Simulation summary

MgTe (#166), +2% uniaxial strain along [11-20] | HSE06+D3 | softest optical mode frequency at q = 0 (negative if unstable) 60.30 cm⁻¹
CrCuTe4 (#10), +3% biaxial strain in the (100) plane | DFT (PBEsol) | softest optical mode frequency at q = 0 (negative if unstable) 51.12 cm⁻¹